Computed values

Calculations on RePtMo2S8 (space group P-6m2) with HSE06+D3(BJ) yield an E_form of -0.57 eV/atom. Calculations on monoclinic GaSb3SeTe5 (space group Pm) with SCAN+rVV10 (remark: doubtful: it includes the strain energy of another functional's geometry) yield an E_form of -0.13 eV/atom.